DFT results

In₃AlAsSb₃ in No. 160 by PET-OMat-S (machine-learned potential) => formation energy per atom 0.01 eV atom⁻¹
Ru₇Ni in No. 229 by PET-OMat-S (machine-learned potential) => formation energy per atom 0.57 eV atom⁻¹
Sn2HfTiO6 in Amm2 by DFT-PBEsol => formation energy per atom -2.50 eV atom⁻¹
VPtNi in Imm2 by DFT-PBE (remark: doubtful: it includes the strain energy of another functional's geometry) => formation energy per atom -0.41 eV atom⁻¹